r2SCAN predicts that Sn3O4 (tritin tetroxide) (space group P42/mbc) has an electron DOS effective mass of 0.34 m_0, a NC (300 K) of 5e+18 cm^-3, a spacing of the two lowest CBs of 0.31 eV, an effective mass of a hole (m*h) of 1.4 m_0, a density of states effective mass of holes of 3.0 m_0 and an effective density of states at the valence band edge at room temperature of 1.3e+20 cm^-3.
r2SCAN gives VMnRuPt (space group Pmmm) an occupation n_5d per Pt atom of 8.9 and a Pt 5d-band center vs. EF (occupied states) of -4.06 eV.
r2SCAN gives La13Zn2 (space group P-1) (remark: metallic, and in good metals electrons carry most of the heat) a K/G of 1.67, a compressional wave velocity of 2.66 km/s, a transverse wave speed cT of 1.54 km/s, an average speed of sound of 1.71 km/s, a Debye temperature TD of 155 K and a glass limit of κ_lat of 0.30 W/(m K).
r2SCAN gives Y2Rh5GeB2 (space group P4/mbm) an average atomic basin volume of yttrium from Bader analysis of 12.8 Å^3, an average atomic basin volume of rhodium from Bader analysis of 16.8 Å^3, an average atomic basin volume of germanium from Bader analysis of 15.4 Å^3 and an average atomic basin volume of boron from Bader analysis of 8.2 Å^3.
r2SCAN+rVV10 gives Rb2AgYbCl6 (space group Fm-3m) a first-neighbor distance r(Yb–Cl) of 2.58 angstrom, a first-neighbor distance r(Ag–Cl) of 2.65 angstrom and a first-neighbor distance r(Rb–Cl) of 3.70 angstrom.
r2SCAN predicts that SrVTeO6 (space group P312) has an electron DOS effective mass of 16 m_0, a NC (300 K) of 1.6e+21 cm^-3, an energy separation to the next conduction band of the same spin of 0.01 eV, an effective mass of a hole (m*h) of 6.6 m_0, a density of states effective mass of holes of 6.5 m_0 and an effective density of states at the valence band edge at room temperature of 4.2e+20 cm^-3.
r2SCAN predicts that ZrTi5N4 (space group C2/m) has an enthalpy of formation of -1.59 eV/atom.
r2SCAN+rVV10 gives C7H5O2Cl (space group P-1) a modulus of elasticity in shear of 6.2 GPa, a Young's modulus of 16.2 GPa, a Poisson ratio of 0.31, a ρ of 1.67 g/cm3, a bulk modulus B of 12.4 GPa and a Ranganathan–Ostoja-Starzewski anisotropy index of 5.2.
r2SCAN gives Mo2BC (molybdenum borocarbide) (space group Cmcm) a K0 of 333 GPa.
HSE06 predicts that Ba(AsF3)(AsF6)2 (space group P212121) has a theoretical E_gap of 7.09 eV.
r2SCAN predicts that ThOs4P12 (space group Im-3) has a me* of 1.00 m_0.
HSE06 predicts that Cs3InBi2 (space group Ibam) has a theoretical E_gap of 0.73 eV.